Simulation summary

r²SCAN predicts that rubidium iron sulfide (Rb3FeS3) (space group Cmce) has a magnetic moment per atom of 0.00 μB/atom.
r²SCAN predicts that Rh2Cd2B (space group Cmcm) has a magnetic moment per atom of 0.00 μB/atom.
HSE gives Ag2GeS3 (space group Cmc21) a magnetic moment per atom of 0.00 μB/atom.
r²SCAN+rVV10 gives intermetallic LaEuMg4 (space group F-43m) a magnetic moment per atom of 0.00 μB/atom.
r²SCAN+U gives CaV3O8 (space group C2/m) (remark: the magnetic order is undecided) a magnetic moment per atom of 0.08 μB/atom.
r²SCAN gives cadmium gallium bismuth sulfide (CdGa4Bi4S) (space group R3m) a magnetic moment per atom of 0.00 μB/atom.
r²SCAN predicts that intermetallic HoPd6Cu6 (space group Immm) (remark: 4f moments left out) has a magnetic moment per atom of 0.00 μB/atom.
vdW-DF-cx predicts that lead bismuth selenide (PbBi2Se4) (space group R-3m) has a magnetic moment per atom of 0.00 μB/atom.
r²SCAN predicts that olivine-type ZnTm2S4 (remark: 4f moments left out) has a magnetic moment per atom of 0.00 μB/atom.
r²SCAN gives Ti3NbAl2C2 (space group P3m1) a magnetic moment per atom of 0.00 μB/atom.
HSE06+D3 predicts that barium tin bromide (BaSn2Br6) (space group P-31m) has a magnetic moment per atom of 0.00 μB/atom.
r²SCAN predicts that SrSnGeO5 (space group P-1) has a magnetic moment per atom of 0.00 μB/atom.
r²SCAN predicts that iron beryllium boride (Fe2Be3B) (space group R-3m) has a magnetic moment per atom of 0.76 μB/atom.
r²SCAN predicts that Li3Ca2 (space group Fdd2) has a magnetic moment per atom of 0.00 μB/atom.
r²SCAN+rVV10 gives BaNi2In9 (space group P6/mmm) a magnetic moment per atom of 0.00 μB/atom.
r²SCAN+rVV10 gives thorium nitride fluoride (ThNF) (space group R-3m) a magnetic moment per atom of 0.00 μB/atom.
r²SCAN gives intermetallic Er6Cu16Al7 (space group Fm-3m) (remark: 4f moments left out) a magnetic moment per atom of 0.00 μB/atom.
DFT-LDA gives W3Si4 (space group I4/mmm) a magnetic moment per atom of 0.00 μB/atom.
r²SCAN predicts that Ga2GeO5 (space group Cmcm) has a magnetic moment per atom of 0.00 μB/atom.
r²SCAN gives intermetallic HfNi2 (space group I4/mmm) a magnetic moment per atom of 0.00 μB/atom.
r²SCAN+rVV10 predicts that MnGe2Te4 (space group R-3m) has a magnetic moment per atom of 0.00 μB/atom.
r²SCAN gives Mo2Cr3C2 (space group C2/m) (remark: the magnetic order is undecided) a magnetic moment per atom of 0.11 μB/atom.
r²SCAN+rVV10 gives CF4 (space group C2/c) a magnetic moment per atom of 0.00 μB/atom.
r²SCAN predicts that barium copper sulfide (Ba2Cu2S3) (space group C2/m) has a magnetic moment per atom of 0.00 μB/atom.